Crystal & System & Theory & Remark & D_0 [eV] \\
\hline
gas-phase dissociation ZrMeCl2 → ZrCl2 + CH3 & - & ωB97M-V//ωB97X-D3(BJ) & not checked against measurements & 3.17 \\
removal of one iodine atom from an isolated IrI(CO) molecule to leave Ir(CO) & - & ωB97M-V//ωB97X-D3(BJ) & not checked against measurements; a ground state's spin is unsure & 2.33 \\
the gas-phase dissociation GaH2(OtBu) → GaH2 + OtBu & - & PBE0-D3(BJ)//ωB97X-D3(BJ) & not checked against measurements & 3.88 \\
gas-phase dissociation InMe2(O2CH) → InMe(O2CH) + CH3 & - & r2SCAN-D4//ωB97X-D3(BJ) & not checked against measurements & 2.49 \\
the gas-phase dissociation TeHCl → TeCl + H & - & PBE0-D3(BJ)//ωB97X-D3(BJ) & not checked against measurements & 2.50 \\
the gas-phase dissociation Ir(CO)(CNMe) → Ir(CO) + CNMe & CNMe: methyl isocyanide & ωB97M-V//ωB97X-D3(BJ) & not checked against measurements & 2.27 \\
removal of one bromine atom from an isolated SbHBr$_2$ molecule to leave SbHBr & - & ωB97M-V//ωB97X-D3(BJ) & not checked against measurements & 2.62 \\
removal of one chlorine atom from an isolated TiCl$_3$Br molecule to leave TiCl$_2$Br & - & B2GP-PLYP-D3(BJ)//ωB97X-D3(BJ) & not checked against measurements & 4.05 \\